Simulation summary

Compound & Symmetry & Case & Method & Remark & Result \\
\hline
B3 BeS & - & -1% uniaxial strain along [001] & PBE+D3(BJ) & - & hole mass (harmonic mean over directions) 0.454 m_e \\
SnWS₄ & P-6m2, hexagonal & - & LAK & doubtful: the gap is so narrow that the bands may be inverted & hole mass (harmonic mean over directions) 0.782 m_e \\
KLiTa2O6 & Cmmm & - & DFT (r2SCAN) & doubtful & hole mass (harmonic mean over directions) 1.548 m_e \\
Cs4PtNiH4 & P4/mmm & - & DFT (PBE) & doubtful & hole mass (harmonic mean over directions) 3.377 m_e \\
ordered Sn₀.₅Ge₀.₅Sb₂Se₄ & - & 2D slab & DFT (LDA) & - & hole mass (harmonic mean over directions) 0.839 m_e \\
LuH₃O₃ & P6₃, hexagonal & -3% biaxial strain in the (11-20) plane & DFT (PBE) & - & hole mass (harmonic mean over directions) 1.126 m_e \\
Zn4TeSSe2 & Pm & - & DFT (PBEsol) & - & hole mass (harmonic mean over directions) 0.244 m_e \\
AlGa₅P₆ & Cm, monoclinic & - & GLLB-SC & - & hole mass (harmonic mean over directions) 0.267 m_e \\
Ga₂CS & R3m, rhombohedral & - & DFT (PBE) & - & hole mass (harmonic mean over directions) 0.300 m_e \\
InGa2N3 & Cm & -2% biaxial strain in the (100) plane & DFT (PBE) & - & hole mass (harmonic mean over directions) 0.271 m_e; energy relative to the unstrained cell 9.427 meV/atom; mean in-plane stress, positive in tension -5.753 GPa \\
ordered Ba₀.₅Ca₀.₅TiO₃ & P4/mmm, tetragonal & +1% uniaxial strain along [110] & rVV10 & doubtful & hole mass (harmonic mean over directions) 1.213 m_e \\
La₂Si₂O₇ & P2₁/m, monoclinic & +1.5% biaxial strain in the (001) plane, other dimensions held & DFT (r2SCAN) & - & hole mass (harmonic mean over directions) 2.086 m_e \\
ordered W₀.₅Mo₀.₅S₂ & P-6m2, hexagonal & - & r²SCAN+rVV10 & doubtful: two programs disagree under rev-vdW-DF2 & hole mass (harmonic mean over directions) 0.706 m_e \\
In₂Sc₂YN₅ & R-3m, rhombohedral & +1.6% biaxial strain in the (0001) plane, other dimensions held & DFT (PBEsol) & - & hole mass (harmonic mean over directions) 0.418 m_e; energy relative to the unstrained cell 8.696 meV/atom; mean in-plane stress, positive in tension 7.020 GPa \\
ordered Sn₀.₂Ge₀.₁Si₀.₇ & Cm, monoclinic & +2% biaxial strain in the (010) plane, other dimensions held & GLLB-SC & - & hole mass (harmonic mean over directions) 0.163 m_e \\
NbYO₄ & Cmmm, orthorhombic & at 7.5 GPa & DFT (PBE) & - & hole mass (harmonic mean over directions) 2.244 m_e \\
PbCs₄Cl₆ & R-3c, rhombohedral & -0.8% biaxial strain in the (11-20) plane & DFT (PBE) & doubtful & hole mass (harmonic mean over directions) 4.891 m_e \\
Ba2Sb2O5 & P21/c & +2% biaxial strain in the (001) plane & DFT (r2SCAN) & doubtful & hole mass (harmonic mean over directions) 1.340 m_e \\
ordered BaZr₀.₅Ti₀.₅O₃ & P4/mmm, tetragonal & +1.5% uniaxial strain along [110] & revTPSS & doubtful & hole mass (harmonic mean over directions) 1.285 m_e \\
SnMgO₂ & P4/nmm, tetragonal & - & DFT (LDA) & - & hole mass (harmonic mean over directions) 0.704 m_e \\
MgGeO₃ & C2/m, monoclinic & +1% biaxial strain in the (001) plane & DFT (PBEsol) & - & hole mass (harmonic mean over directions) 2.916 m_e; energy relative to the unstrained cell 1.604 meV/atom; mean in-plane stress, positive in tension 2.647 GPa \\
SrPbTi2O6 & P4/mmm & - & SCAN & doubtful & hole mass (harmonic mean over directions) 1.410 m_e \\
NbTaYLaO₈ & P2, monoclinic & - & WC & - & hole mass (harmonic mean over directions) 1.881 m_e \\
Sn₂TiGeO₈ & Cmm2, orthorhombic & - & DFT (LDA) & - & hole mass (harmonic mean over directions) 1.473 m_e \\